Calculations on cubic YAg$_4$In in F-43m, cubic (-1.5% equibiaxial strain in (001)) with vdW-DF (remark: doubtful) yield an average DOS within approximately ±0.2 eV of the Fermi level of 0.085 states/eV per atom. With PBE, we obtain for InAuSb2 in P-4m2 (on the lattice of InGaSb2) an average DOS within approximately ±0.2 eV of the Fermi level of 0.533 states/eV per atom and an average electron speed at the Fermi level of 6.264 10⁵ m/s. Calculations on B2 FeCo in Pm-3m, cubic with r2SCAN yield an average DOS within approximately ±0.2 eV of the Fermi level of 0.325 states/eV per atom, an average electron speed at the Fermi level of 6.934 10⁵ m/s, a near-E$_F$ spin polarization of -20.28 % and a largest local spin magnetic moment μ$_{spin}$ of 3.095 μ_B. In experiments on it, the ordered moment is 3 μB (CuZn type, for Fe, ordered state). With PBEsol, we obtain for hexagonal Sr$_2$Y$_2$CP$_2$ in P-6m2, hexagonal (under uniaxial strain of +1.5% in the [1-100] direction) an average DOS within approximately ±0.2 eV of the Fermi level of 0.195 states/eV per atom, an E$_{strained}$ − E$_{unstrained}$ of 0.957 meV/atom and a uniaxial tensile stress (negative in compression) of 0.843 GPa. With r2SCAN, we obtain for HgGe4S5 in I4/mmm an average DOS within approximately ±0.2 eV of the Fermi level of 0.136 states/eV per atom. Calculations on orthorhombic HfZr$_2$NbN$_4$ in Cmmm, orthorhombic with PBEsol yield an average DOS within approximately ±0.2 eV of the Fermi level of 0.365 states/eV per atom. With PBE, we obtain for orthorhombic TiNbCu$_2$ in Pmm2, orthorhombic an average DOS within approximately ±0.2 eV of the Fermi level of 0.737 states/eV per atom and an average electron speed at the Fermi level of 3.751 10⁵ m/s. Calculations on rhombohedral Nb$_3$Mo$_3$Al$_2$ in R32, rhombohedral (-1% equibiaxial strain in (0001)) with rSCAN yield an average DOS within approximately ±0.2 eV of the Fermi level of 0.916 states/eV per atom. Calculations on tetragonal CuO in P4$_2$/mmc, tetragonal (-0.75% equibiaxial strain in (001)) with PBE+D3(BJ) yield an average DOS within approximately ±0.2 eV of the Fermi level of 0.550 states/eV per atom and an average electron speed at the Fermi level of 3.009 10⁵ m/s. Calculations on RuNbO4 in I-4m2 with PBE+U yield an average DOS within approximately ±0.2 eV of the Fermi level of 0.585 states/eV per atom. With BLYP, we obtain for hexagonal Au$_2$AgSn in P-6m2, hexagonal (-0.8% equibiaxial strain in (0001)) an average DOS within approximately ±0.2 eV of the Fermi level of 0.459 states/eV per atom, an average electron speed at the Fermi level of 7.966 10⁵ m/s, an E$_{strained}$ − E$_{unstrained}$ of 0.500 meV/atom and an average in-plane normal stress (+ tensile, − compressive) of -0.344 GPa. Calculations on Nb with vdW-DF-cx yield an average DOS within approximately ±0.2 eV of the Fermi level of 1.483 states/eV per atom and an average electron speed at the Fermi level of 5.712 10⁵ m/s. With PBEsol, we obtain for monoclinic BaSc$_2$ZrS$_4$ in C2/m, monoclinic (+1.5% biaxial strain parallel to (001), zero out-of-plane strain) an average DOS within approximately ±0.2 eV of the Fermi level of 0.417 states/eV per atom. Calculations on zincblende SnGe (pressurized to 4 GPa) with LDA yield an average DOS within approximately ±0.2 eV of the Fermi level of 0.031 states/eV per atom. Calculations on IrPdSi4 in R-3m (at 2 GPa) with r2SCAN+rVV10 yield an average DOS within approximately ±0.2 eV of the Fermi level of 0.183 states/eV per atom. Calculations on AuO4I in I-42m with PBE+D3(BJ) yield an average DOS within approximately ±0.2 eV of the Fermi level of 0.233 states/eV per atom. Calculations on tetragonal PbSiGe$_2$ in P-4m2, tetragonal (under uniaxial strain of +1% in the [110] direction) with PBE (remark: doubtful) yield an average DOS within approximately ±0.2 eV of the Fermi level of 0.090 states/eV per atom. With PBEsol, we obtain for trigonal SrGeCO in P3m1, trigonal an average DOS within approximately ±0.2 eV of the Fermi level of 0.933 states/eV per atom and an average electron speed at the Fermi level of 2.057 10⁵ m/s. Calculations on orthorhombic IrMoO$_5$ in Amm2, orthorhombic (+1.2% equibiaxial strain in (001)) with PBEsol yield an average DOS within approximately ±0.2 eV of the Fermi level of 0.278 states/eV per atom, an E$_{strained}$ − E$_{unstrained}$ of 5.847 meV/atom and an average in-plane normal stress (+ tensile, − compressive) of 6.418 GPa. With AM05, we obtain for tetragonal La$_2$FeO$_4$ in I4/mmm, tetragonal an average DOS within approximately ±0.2 eV of the Fermi level of 0.330 states/eV per atom, a near-E$_F$ spin polarization of -39.26 % and a largest local spin magnetic moment μ$_{spin}$ of 2.670 μ_B. Calculations on tetragonal Ag$_2$InN$_2$I in I-4m2, tetragonal (+0.5% equibiaxial strain in (001)) with PBEsol yield an average DOS within approximately ±0.2 eV of the Fermi level of 0.330 states/eV per atom, an E$_{strained}$ − E$_{unstrained}$ of 0.598 meV/atom and an average in-plane normal stress (+ tensile, − compressive) of 1.120 GPa. With WC, we obtain for triclinic B$_4$N$_2$AsP in P1, triclinic an average DOS within approximately ±0.2 eV of the Fermi level of 0.138 states/eV per atom. With LDA, we obtain for monoclinic AgCuS$_2$ in P2$_1$/c, monoclinic (+2.4% equibiaxial strain in (001)) an average DOS within approximately ±0.2 eV of the Fermi level of 0.391 states/eV per atom. With r2SCAN, we obtain for orthorhombic VNbS$_4$ in Cmmm, orthorhombic (remark: doubtful: a missing or small moment may come from starting with too little spin, or none) an average DOS within approximately ±0.2 eV of the Fermi level of 0.636 states/eV per atom.